| crystal | symmetry | case | method | highest PBEsol+U+V on-site magnetic moment [μB] |
|---|---|---|---|---|
| V4O7 | P-1 | element: V | PBEsol+U+V (U and V by linear response) | 1.49 |
| rhombohedral WMn₃O₆ | R3̄ | element: Mn | PBEsol+U+V (U and V by linear response) | 4.16 |